{"compound": "Ba₄TiBi₄", "space_group": "P4̄3n, No. 218", "method": "r2SCAN+rVV10", "Bi 6p orbital occupancy per atom": 4.6, "Bi 6p-band center vs. VBM (occupied states) [eV]": -1.09}
{"compound": "BaSr₂Ga₂Al₃", "space_group": "P6₃/mmc, No. 194", "method": "r2SCAN", "Ba 5p orbital occupancy per atom": 5.9, "mean energy of the filled barium 5p states measured from the Fermi level [eV]": -14.44, "Ga 4s orbital occupancy per atom": 1.4, "mean energy of the filled gallium 4s states measured from the Fermi level [eV]": -5.77, "Ga 4p orbital occupancy per atom": 2.9, "mean energy of the filled gallium 4p states measured from the Fermi level [eV]": -1.85}
{"compound": "La6AgGa5", "space_group": "Immm", "method": "r2SCAN", "Ga 4s orbital occupancy per atom": 1.2, "mean energy of the filled gallium 4s states measured from the Fermi level [eV]": -5.84, "Ga 4p orbital occupancy per atom": 2.0, "mean energy of the filled gallium 4p states measured from the Fermi level [eV]": -1.34}
{"compound": "FeCoP", "space_group": "P6̄2m, No. 189", "method": "r2SCAN", "Fe 3d orbital occupancy per atom": 6.8, "mean energy of the filled iron 3d states measured from the Fermi level [eV]": -2.71, "Co 3d orbital occupancy per atom": 8.0, "mean energy of the filled cobalt 3d states measured from the Fermi level [eV]": -2.42, "P 3p orbital occupancy per atom": 3.8, "mean energy of the filled phosphorus 3p states measured from the Fermi level [eV]": -5.91}
{"compound": "Y₂CoRhO₆", "space_group": "P2₁/c, No. 14", "method": "r2SCAN+U", "Y 4d orbital occupancy per atom": 1.2, "Y 4d-band center vs. VBM (occupied states) [eV]": -4.08, "Co 3d orbital occupancy per atom": 7.2, "Co 3d-band center vs. VBM (occupied states) [eV]": -2.90, "Rh 4d orbital occupancy per atom": 7.3, "Rh 4d-band center vs. VBM (occupied states) [eV]": -2.51}
{"compound": "CaAu₃InAl", "space_group": "C2/c, No. 15", "method": "r2SCAN", "Al 3p orbital occupancy per atom": 2.3, "mean energy of the filled aluminum 3p states measured from the Fermi level [eV]": -4.04}
{"compound": "Fe₉Ge", "space_group": "C2/m, No. 12", "method": "r2SCAN", "Fe 3d orbital occupancy per atom": 6.8, "mean energy of the filled iron 3d states measured from the Fermi level [eV]": -2.37, "Ge 4s orbital occupancy per atom": 1.5, "mean energy of the filled germanium 4s states measured from the Fermi level [eV]": -9.92, "Ge 4p orbital occupancy per atom": 3.4, "mean energy of the filled germanium 4p states measured from the Fermi level [eV]": -4.54}
{"compound": "La₈P₃Te₄Se", "space_group": "R3̄m, No. 166", "method": "r2SCAN+rVV10", "La 5d orbital occupancy per atom": 2.1, "La 4f orbital occupancy per atom": 0.2, "mean energy of the filled lanthanum 4f states measured from the Fermi level [eV]": -2.30, "P 3p orbital occupancy per atom": 3.8, "mean energy of the filled phosphorus 3p states measured from the Fermi level [eV]": -2.70, "Te 5s orbital occupancy per atom": 1.6}
{"compound": "Au₄InGaBi₂", "space_group": "P2/m, No. 10", "method": "r2SCAN", "Au 5d orbital occupancy per atom": 9.6, "mean energy of the filled gold 5d states measured from the Fermi level [eV]": -4.74, "In 5s orbital occupancy per atom": 1.5, "mean energy of the filled indium 5s states measured from the Fermi level [eV]": -5.43, "In 5p orbital occupancy per atom": 2.0, "mean energy of the filled indium 5p states measured from the Fermi level [eV]": -3.77}
{"compound": "CsNiPu₂S₄", "space_group": "Cmcm, No. 63", "method": "r2SCAN", "Cs 5p orbital occupancy per atom": 6.0, "mean energy of the filled cesium 5p states measured from the Fermi level [eV]": -8.90, "Ni 3d orbital occupancy per atom": 8.7, "mean energy of the filled nickel 3d states measured from the Fermi level [eV]": -1.86, "Pu 6d orbital occupancy per atom": 2.1, "Pu 5f orbital occupancy per atom": 5.4}
{"compound": "RhTiF₆", "space_group": "P1̄, No. 2", "method": "r2SCAN+U", "Rh 4d orbital occupancy per atom": 7.4, "Rh 4d-band center vs. VBM (occupied states) [eV]": -1.11, "Ti 3d orbital occupancy per atom": 1.7, "Ti 3d-band center vs. VBM (occupied states) [eV]": -6.09, "F 2p orbital occupancy per atom": 5.5, "F 2p-band center vs. VBM (occupied states) [eV]": -5.25}
{"compound": "DyMo₂SbO₉", "space_group": "C2/c, No. 15", "method": "r2SCAN", "Sb 5p orbital occupancy per atom": 1.5, "Sb 5p-band center vs. VBM (occupied states) [eV]": -3.11, "O 2p orbital occupancy per atom": 4.8, "O 2p-band center vs. VBM (occupied states) [eV]": -2.61}
{"compound": "Fe₂Si₂O₇", "space_group": "P2₁/c, No. 14", "method": "r2SCAN+U", "Fe 3d orbital occupancy per atom": 5.7, "Fe 3d-band center vs. VBM (occupied states) [eV]": -5.17, "Si 3p orbital occupancy per atom": 0.9, "Si 3p-band center vs. VBM (occupied states) [eV]": -4.12, "O 2p orbital occupancy per atom": 5.2, "O 2p-band center vs. VBM (occupied states) [eV]": -2.60}
{"compound": "SrAgSBr", "space_group": "R3̄m, No. 166", "method": "r2SCAN+rVV10", "Ag 4d orbital occupancy per atom": 9.9, "Ag 4d-band center vs. VBM (occupied states) [eV]": -3.05, "S 3p orbital occupancy per atom": 5.2, "S 3p-band center vs. VBM (occupied states) [eV]": -2.29, "Br 4p orbital occupancy per atom": 5.7, "Br 4p-band center vs. VBM (occupied states) [eV]": -2.20}
{"compound": "Y₂TiAu₃Al₄", "space_group": "P4̄m2, No. 115", "method": "r2SCAN", "Y 4d orbital occupancy per atom": 2.1, "mean energy of the filled yttrium 4d states measured from the Fermi level [eV]": -2.14, "Ti 3d orbital occupancy per atom": 2.9, "mean energy of the filled titanium 3d states measured from the Fermi level [eV]": -1.13, "Au 5d orbital occupancy per atom": 9.5, "mean energy of the filled gold 5d states measured from the Fermi level [eV]": -5.61}
{"compound": "NiRh5Ir6", "space_group": "Immm", "method": "r2SCAN", "Ni 3d orbital occupancy per atom": 8.7, "mean energy of the filled nickel 3d states measured from the Fermi level [eV]": -2.19, "Rh 4d orbital occupancy per atom": 8.1, "mean energy of the filled rhodium 4d states measured from the Fermi level [eV]": -3.44, "Ir 5d orbital occupancy per atom": 7.8, "mean energy of the filled iridium 5d states measured from the Fermi level [eV]": -3.65}
{"compound": "Y₂RuRhGa", "space_group": "Imm2, No. 44", "method": "r2SCAN", "Ga 4s orbital occupancy per atom": 1.2, "mean energy of the filled gallium 4s states measured from the Fermi level [eV]": -7.01, "Ga 4p orbital occupancy per atom": 2.1, "mean energy of the filled gallium 4p states measured from the Fermi level [eV]": -3.00}
{"compound": "LaPtGe3", "space_group": "I4mm", "method": "r2SCAN", "La 5d orbital occupancy per atom": 2.0, "mean energy of the filled lanthanum 5d states measured from the Fermi level [eV]": -3.42, "La 4f orbital occupancy per atom": 0.2, "mean energy of the filled lanthanum 4f states measured from the Fermi level [eV]": -1.72, "Pt 5d orbital occupancy per atom": 8.9, "mean energy of the filled platinum 5d states measured from the Fermi level [eV]": -4.35}
{"compound": "Mo12AlGe3", "space_group": "Pmmm", "method": "r2SCAN", "Ge 4p orbital occupancy per atom": 2.8, "mean energy of the filled germanium 4p states measured from the Fermi level [eV]": -4.44}
{"compound": "CsNd(SeO₃)₂", "space_group": "C2/c, No. 15", "method": "r2SCAN", "Cs 5p orbital occupancy per atom": 6.0, "Cs 5p-band center vs. VBM (occupied states) [eV]": -6.20, "Nd 5d orbital occupancy per atom": 1.1, "Nd 5d-band center vs. VBM (occupied states) [eV]": -3.10, "Se 4p orbital occupancy per atom": 2.1, "Se 4p-band center vs. VBM (occupied states) [eV]": -4.63}
{"compound": "KRu₂O₈", "space_group": "C2/m, No. 12", "method": "r2SCAN", "K 3p orbital occupancy per atom": 6.0, "mean energy of the filled potassium 3p states measured from the Fermi level [eV]": -13.06, "Ru 4d orbital occupancy per atom": 5.1, "mean energy of the filled ruthenium 4d states measured from the Fermi level [eV]": -7.35, "O 2p orbital occupancy per atom": 4.6, "mean energy of the filled oxygen 2p states measured from the Fermi level [eV]": -4.37}
{"compound": "SrLa2As2", "space_group": "P4/mbm", "method": "r2SCAN+rVV10", "La 5d orbital occupancy per atom": 2.1, "La 4f orbital occupancy per atom": 0.2, "mean energy of the filled lanthanum 4f states measured from the Fermi level [eV]": -1.73, "As 4s orbital occupancy per atom": 1.6, "mean energy of the filled arsenic 4s states measured from the Fermi level [eV]": -10.44, "As 4p orbital occupancy per atom": 4.0}
{"compound": "anapaite (Ca₂Fe(PO₄)₂·4H₂O)", "method": "r2SCAN+U", "Fe 3d orbital occupancy per atom": 6.2, "Fe 3d-band center vs. VBM (occupied states) [eV]": -2.98, "H 1s orbital occupancy per atom": 0.4, "H 1s-band center vs. VBM (occupied states) [eV]": -8.47, "P 3p orbital occupancy per atom": 1.0, "P 3p-band center vs. VBM (occupied states) [eV]": -6.16}
{"compound": "La₄GeN₂", "space_group": "Cmcm, No. 63", "method": "r2SCAN", "La 5d orbital occupancy per atom": 1.8, "mean energy of the filled lanthanum 5d states measured from the Fermi level [eV]": -2.03, "La 4f orbital occupancy per atom": 0.2, "mean energy of the filled lanthanum 4f states measured from the Fermi level [eV]": -2.00, "Ge 4s orbital occupancy per atom": 1.3, "mean energy of the filled germanium 4s states measured from the Fermi level [eV]": -7.75}
{"compound": "ScMgAu2Al2", "space_group": "P-3m1", "method": "r2SCAN", "Sc 3d orbital occupancy per atom": 2.0, "mean energy of the filled scandium 3d states measured from the Fermi level [eV]": -2.13, "Au 5d orbital occupancy per atom": 9.6, "mean energy of the filled gold 5d states measured from the Fermi level [eV]": -5.60, "Al 3p orbital occupancy per atom": 2.8, "mean energy of the filled aluminum 3p states measured from the Fermi level [eV]": -3.24}
{"compound": "Hf₄Al₃C₆", "space_group": "P6₃/mmc, No. 194", "method": "r2SCAN", "Hf 5d orbital occupancy per atom": 2.8, "Al 3p orbital occupancy per atom": 1.5, "C 2p orbital occupancy per atom": 3.6, "mean energy of the filled carbon 2p states measured from the Fermi level [eV]": -3.79}
{"compound": "ZrFePt₆", "space_group": "P4/mmm, No. 123", "method": "r2SCAN", "Zr 4d orbital occupancy per atom": 2.9, "mean energy of the filled zirconium 4d states measured from the Fermi level [eV]": -3.78, "Fe 3d orbital occupancy per atom": 6.3, "mean energy of the filled iron 3d states measured from the Fermi level [eV]": -4.36, "Pt 5d orbital occupancy per atom": 9.0, "mean energy of the filled platinum 5d states measured from the Fermi level [eV]": -3.62}
{"compound": "MnRh₃Ge₂", "space_group": "P6₃/mmc, No. 194", "method": "r2SCAN", "Ge 4p orbital occupancy per atom": 2.7, "mean energy of the filled germanium 4p states measured from the Fermi level [eV]": -4.25}
{"compound": "Co(SO4)2", "space_group": "P1", "method": "r2SCAN+U", "Co 3d orbital occupancy per atom": 6.8, "Co 3d-band center vs. VBM (occupied states) [eV]": -4.90, "S 3p orbital occupancy per atom": 1.2, "S 3p-band center vs. VBM (occupied states) [eV]": -6.21, "O 2p orbital occupancy per atom": 4.8, "O 2p-band center vs. VBM (occupied states) [eV]": -3.17}
{"compound": "Ba₂WO₃F₄", "space_group": "Cc, No. 9", "method": "r2SCAN", "F 2p orbital occupancy per atom": 5.8, "F 2p-band center vs. VBM (occupied states) [eV]": -1.56}
{"compound": "Zr5CoBi3", "space_group": "P63/mcm", "method": "r2SCAN", "Bi 6p orbital occupancy per atom": 3.5, "mean energy of the filled bismuth 6p states measured from the Fermi level [eV]": -3.65}
{"compound": "Ce₅Hf₂O₁₂", "space_group": "C2/m, No. 12", "method": "r2SCAN+U", "O 2p orbital occupancy per atom": 4.8, "mean energy of the filled oxygen 2p states measured from the Fermi level [eV]": -4.04}